## Cd4Al [Immm]
PBEsol results
cell volume per atom: 20 Å^3/atom

## LiAgGa2S4 [I-42m, No. 121]
vdW-DF2 results
cell volume per atom: 23 Å^3/atom